Simulation summary

DFT-LDA predicts that the RbInPo (001) surface (Cmcm) (8.3 Å film) has an IP of 3.57 eV.
GGA-PBEsol predicts that a Sn-on-Si substitution (Sn_Si) in 2H-silicon carbide (1 in 24) has a median of the optical transition energies of 6.968 eV.
optB86b-vdW predicts that titanium monoselenide (TiSe) (P6̄m2) (remark: doubtful: it includes the strain energy of another functional's geometry) has a formation energy of -1.20 eV per atom. In the lab, TiSe (phase not stated) shows a formation enthalpy of -222 kJ/mol (298.15 K, provisional value, uncertainty 42 kJ/mol, phase homogeneity range uncertain, calorimetry).
GGA-PBEsol gives Mg₂RhSi (P6₃/mmc) (remark: doubtful) an average DOS within approximately ±0.4 eV of the Fermi level of 0.229 states/eV per atom.
TASK gives LiRuF₆ (P312) a maximum atom-resolved spin moment of 2.269 μ_B.
DFT-LDA gives the Sc₃Pt₂Al (100) surface (Immm) (3.5 Å film) a vacuum work function of 3.20 eV.
r²SCAN+D3(BJ)-ATM gives a Hf-on-Hg substitution (Hf_Hg) in wurtzite-stannite Cu₂HgSiS₄ (1 in 4) (remark: doubtful: it includes the strain energy of another functional's geometry) a substitutional energy of -1.39 eV.
DD-r²SCANH gives a neutral Al vacancy (site 1 of 2) in CdAl2SnO6 (R3) (40-atom cell) a total magnetization of the cell of 3 μ_B and a maximum atom-resolved spin moment of 0.597 μ_B.
r²SCAN predicts that Be substituting for Pd (site 1 of 3) in PdSe (P42/m) (1 in 16) has an average DOS within approximately ±0.4 eV of the Fermi level of 0.258 states/eV per atom.
r²SCAN predicts that a neutral Fe monovacancy (V_Fe) in TiFeSi (P6̄2m) (27-atom cell) has a mean outward NN displacement Δr around the defect of -0.011 angstrom and a maximum host-atom displacement Δr_max of 0.153 angstrom.
GGA-PBEsol gives an Al-on-Zn substitution (Al_Zn) in Mg₄Au₂Zn (R3̄m) (1 in 7) a substitutional energy of 0.22 eV.
optB88-vdW predicts that the D024 TiPt₃ (0001) surface (15.7 Å film) has an average DOS within approximately ±0.2 eV of the Fermi level of 0.506 states/eV per atom.
GGA-PBEsol gives the Y₃CoTe (010) surface (P2₁/m) (3.9 Å film) a vacuum work function of 2.80 eV.
HSE predicts that an Al-on-Ge substitution (Al_Ge) in Sc₈Ge₃BiTe₄ (R3̄m) (1 in 6) has a substitutional energy of 2.13 eV.
r²SCAN predicts that a K-on-Ca substitution (K_Ca) in K2NiF4-type dicalcium silicate (1 in 10) has a substitutional energy of 5.46 eV.
GGA-PBEsol predicts that FeMnPtPd₂Ni₃ (Pm) has a mixing energy relative to FePt₂Pd₂Ni₃ and FeMn₂Pd₂Ni₃ in the P2/m structure of -3.694 meV per atom, a VRH Poisson's ratio of 0.309, a polycrystalline longitudinal elastic wave velocity vl of 5.342 km s⁻¹, a transverse sound velocity vt of the polycrystalline aggregate of 2.807 km s⁻¹ and a Debye characteristic temperature from elastic data of 400.4 K.
r²SCAN gives SrPb₃O₄ (Pm3̄m) a formation energy of -1.53 eV per atom.
LAK gives a neutral Rb-on-K antisite in RbKCa2Sb2 (P4mm) (24-atom cell, from the pure elements) (remark: doubtful: it includes the strain energy of another functional's geometry) a defect formation energy of -0.05 eV.
ωB97X predicts that Ba2Sr2SnS5 (Cm) (remark: doubtful: it includes the strain energy of another functional's geometry) has a mixing energy relative to Sr₄SnS₅ and Ba₄SnS₅ in the I4/m structure of 5.043 meV per atom.
DD-r²SCANH predicts that a Se-on-Cl substitution (Se_Cl) in Rb₂LiLuCl₆ (Fm3̄m) (8.33% Se) (remark: doubtful: the cells may be in different spin or electronic states, so their differences needn't come from the stated change) has a calculated maximum bandgap in the neighbourhood of the Fermi energy of 3.107 eV.
r²SCAN gives the MoPd₂ (112̄0) surface (R3̄m) (11.0 Å film) a vacuum work function of 4.51 eV.
r²SCAN predicts that the (11-20) surface of FeCo6Pd (P3m1) (6.3 Å film) has a total magnetic moment per atom of 1.83 μB per atom.
HISS predicts that a neutral Fe vacancy (next to 4 Fe and 6 Ga) in ScFe5Ga7 (Cm) (26-atom cell) has an average DOS within approximately ±0.4 eV of the Fermi level of 0.252 states/eV per atom, a spin polarization near the Fermi level of -17.18 %, a total magnetization of the cell of 23.67 μ_B and a maximum atom-resolved spin moment of 3.053 μ_B.
GGA-PBEsol predicts that a neutral Hg monovacancy (V_Hg) (site 2 of 2) in Cd₃Hg₂ZnTe₆ (Pm) (24-atom cell, from the pure elements) has a defect formation energy of 1.75 eV.
r²SCAN+D3(BJ)-ATM predicts that a neutral Sc monovacancy (V_Sc) (6-fold site) in MgSc₄ZnO₈ (R3m) (28-atom cell) has a calculated maximum bandgap in the neighbourhood of the Fermi energy of 3.388 eV and a calculated gap between the highest occupied and lowest unoccupied levels of 0.184 eV.
r²SCAN gives the Sc₄SnBiN₂ (112̄0) surface (P6̄m2) (8.3 Å film) a surface formation energy of 1.25 J/m².
AM05 gives a Co-on-Al substitution (Co_Al) (site 5 of 7) in WAl₄ (P1) (1 in 24) an average DOS within approximately ±0.4 eV of the Fermi level of 0.430 states/eV per atom.
HISS gives the BaV₂CoO₈ (101̄0) surface (P3̄) (13.4 Å film) a conduction band minimum below the vacuum level of 6.02 eV.
HSE predicts that the CaRu₂O₆ (112̄0) surface (P3̄1m) (5.2 Å film) has a calculated VBM–CBM gap of 0.73 eV.
GGA-PBEsol gives the ordered Sn₀.₂₅Ge₀.₇₅ (100) surface (P2/m) (13.6 Å film, hydrogen-capped) an average DOS within approximately ±0.2 eV of the Fermi level of 0.026 states/eV per atom.
r²SCAN+D3(BJ) gives a sheet of PtPd2Te3Se3 (R3) (4 layers) an average DOS within approximately ±0.2 eV of the Fermi level of 0.384 states/eV per atom.
r²SCAN+rVV10 gives a sheet of Y2GeCl2 (P-3m1) (2 layers) an IP of 4.41 eV.